Calculated properties

* GaEt3 adsorbed on bare Ti(0001), coverage 0.84 per nm², reacted: split into GaC2H5 (on Ti), 2 × C2H2 (on Ti) and 6 × H (on Ti), 2 Ga-C and 6 C-H bonds opened: r2SCAN+rVV10 (remark: this method missed its lab check; the slab's magnetism is unchecked; the slab's magnetism is probably much exaggerated; other products may be lower) reactive adsorption energy from the gas (negative if exothermic) -9.86 eV
* wurtzite Ga<sub>0.75</sub>Sc<sub>0.25</sub>N with charge-compensating vacancies on 4.17% of cation sites and 4.17% of N sites, fully relaxed Ga<sub>34</sub>Sc<sub>12</sub>N<sub>46</sub> supercell, one special quasi-random structure: DFT-LDA (remark: not checked against measurements) electromechanical coupling coefficient k_t² 2.3 %
* wurtzite-structure Al<sub>0.75</sub>Sc<sub>0.25</sub>N with 6.25% cation-site occupancy by silicon and 2.08% charge-compensating metal-site vacancies, (0001) film, ε<sub>xx</sub> = ε<sub>yy</sub> = +3%, single SQS cell (Al<sub>32</sub>Sc<sub>12</sub>Si<sub>3</sub>N<sub>48</sub>): r2SCAN+rVV10 mean Z*<sub>⊥</sub>(Al), perpendicular to c 2.64 e, mean Born effective charge of aluminum parallel to the c axis 2.81 e, mean Z*<sub>⊥</sub>(Sc), perpendicular to c 2.97 e, mean Born effective charge of scandium parallel to the c axis 3.39 e, mean Z*<sub>⊥</sub>(Si), perpendicular to c 3.22 e, mean Born effective charge of silicon parallel to the c axis 3.41 e
* amorphous InGaZnO4 (cooled at 3 K/ps), O atom (bonded to 2 Ga and 2 Zn; 3.20 Å from the defect) at an O vacancy (charge 0; the missing O was bonded to 2 In, 1 Ga and 1 Zn; nearest metals Zn at 1.5 Å, In at 1.9 Å, Ga at 2.1 Å, In at 3.0 Å and Ga at 3.6 Å): r2SCAN meta-GGA (remark: not checked against measurements; a learned potential made the glass; includes a lasting rearrangement of the glass; with the core hole its sign may differ) initial-state O 1s binding energy relative to the average for oxygen in the defect-free film 0.85 eV, defect-induced initial-state shift in the O 1s binding energy of the same atom 0.24 eV
* monoclinic (P21/c) HfO2 with Sn on 25% of the cation sites, stress-free, one quasi-random Hf24Sn8O64 cell: HSE06 on r2SCAN+rVV10 geometries (remark: not checked against measurements) computed band gap E<sub>g</sub> (counting any defect levels) 4.94 eV
* AlN (wurtzite), Sr content 25% and Ti content 25% of cation sites, fully relaxed Al<sub>24</sub>Sr<sub>12</sub>Ti<sub>12</sub>N<sub>48</sub> supercell, one special quasi-random structure: r2SCAN meta-GGA static dielectric constant perpendicular to c at fixed strain 12.20, low-frequency dielectric constant for E ∥ c, clamped cell 14.64
* disordered RuO2 layer on Ru(0001), with 3.8 OH per nm² (a model of ruthenium's native oxide), reaction O-H* + HfCl4 → O-HfCl3* + HCl, 1.57 nm² cell: optB88-vdW//r2SCAN+rVV10 (remark: r2SCAN+rVV10 missed its lab check on barriers; a structure isn't fully relaxed; includes a change of the surface's moments; its electronic state is in doubt; one patch of a glass that a learned potential made) surface reaction barrier starting from the adsorbed state 1.01 eV
* baddeleyite (ZrO<sub>2</sub>), complex of a Zr-site vacancy and F incorporated on the O sublattice, lowest-energy structure taken separately for each charge: HSE06 hybrid DFT (remark: not checked against measurements) trace of the relaxation volume tensor for q = -3, E<sub>F</sub> at the VBM 6.2 Å³, ΔV<sub>rel</sub> (q = -3, E<sub>F</sub> = E<sub>C</sub>) 7.9 Å³, dE_f/dε_∥ ((001) biaxial strain, tension positive, charge state -3, E<sub>F</sub> = E<sub>VBM</sub>) -210 meV/%, formation energy change per unit tensile strain under [100] uniaxial stress, q = -3, E<sub>F</sub> at the valence band maximum -145 meV/%
* intermediate in the aqueous cleavage of the B-O bond of B(OH)F-OSi(OH)3 (a cluster model of borosilicate glass) by F⁻, 3 further explicit waters, etchant at 1 mol/L, associative path; at this point: adduct: B3LYP-D4/C-PCM B-O bond distance (bond to the leaving group) 1.436 Å
* surface reaction Mo(NH<sub>3</sub>)F(ads) → MoF(ads) + NH<sub>3</sub>(ads) on Mo/N-terminated β-Mo<sub>2</sub>N(001): optB88-vdW//rev-vdW-DF2 (remark: this method puts whole depositions too far uphill; the program warned about an electronic state) reaction energy with each species adsorbed separately -0.39 eV
* wz-GaN with a cation-site Lu concentration of 41.7%, fully relaxed Ga<sub>28</sub>Lu<sub>20</sub>N<sub>48</sub> supercell, one special quasi-random structure: r2SCAN meta-GGA (remark: the same calculation in r2SCAN+rVV10 missed its lab check) ε<sub>xx</sub>^∞ (x ⊥ c) 5.85, ε<sub>∞</sub>,∥ 5.99
* alpha-quartz SiO<sub>2</sub> in #154, Sc incorporated on the Si sublattice, charge 0, spin 1/2, about C1 symmetry, nucleus: Si with 4 O at 1.59 to 1.63 Å, 4.18 Å from the atom with the most spin: HSE06 hybrid DFT (remark: HSE06, which gave the structure, may spread the hole too far; the isotropic part lacks core polarization) ²⁹Si isotropic hyperfine coupling constant 3.77 MHz, axial spin-dipolar term b of the ²⁹Si A-tensor (A∥ = a<sub>iso</sub> + 2b) -0.38 MHz
* diamond cubic Si in #227, N interstitial, total magnetic moment 1 μB for q = 0 and 0 μB for q = -1, metastable configuration at q = -1: HSE06 hybrid DFT (remark: such values missed their lab check) full width at half maximum of the emission band at 0 K for hole capture at charge -1 0.15 eV
* hexagonal Cu<sub>3</sub>P, crystal structure from r2SCAN: HSE06 + Boltzmann transport with a constant mean free path (remark: not checked against measurements) transverse orbital magnetoresistance ratio averaged over three axes for field times mean free path of 100 T nm 7.6 %, transverse orbital magnetoresistance ratio averaged over three axes for field times mean free path of 1000 T nm 160 %, three-axis-averaged longitudinal orbital magnetoresistance at Bλ = 100 T·nm 4.3 %, three-axis-averaged longitudinal orbital magnetoresistance at Bλ = 1000 T·nm 40 %
* hydrogenated amorphous silicon carbonitride (SiCN:H) with 39% H (modelled as Si36N22C28H54), reaction Si-C + H2 → Si-H + H-C of one molecule with one Si-C bond, at one 1.85 Å bond picked as typical, with the attacked Si bonded to 1 H, 1 N and 2 C, and the leaving C to 1 H and 3 Si at angles of 106°, 110° and 116° to the bond, with the molecule beside it, before it reacts: r2SCAN+rVV10 (remark: the glass is a bond-switching model) distance between the attacked Si and the leaving C 1.85 Å, Si–H distance (attacked atom to the molecule's attacking atom) 4.72 Å, r(attacking H···transferred H) 0.75 Å, leaving C–transferred H separation 4.81 Å
* rutile-type TiO<sub>2</sub>, (100) film clamped to the lattice of RuO2, space group Pnn2: DFT (PBEsol) (remark: not checked against measurements) strain energy relative to the unstrained cell 76.0 meV per formula unit, average in-plane stress (tensile positive) 4.8 GPa, in-plane strain ε<sub>a</sub> imposed through the basal lattice constant (tensile > 0) -2.77 %, imposed in-plane lattice strain via the c-axis length (+ = tensile) 5.25 %